crystal & symmetry & case & method & result & observed \\
\hline
AlGa5P6 & P3m1 & under uniaxial strain of -0.5% in the [1-100] direction & PBE & lattice parameter a 3.868 Å; lattice constant c 19.19 Å; ρ 3.737 g/cm³; mean nearest-neighbour distance 2.376 Å; minimum first-shell distance around P 2.373 Å; longest P–X distance (X = first-shell neighbor) 2.393 Å & - \\
magnesium cobaltite & Fd-3m & - & PBE+U & lattice parameter a 8.155 Å & a = 8.11 Å (spinel) \\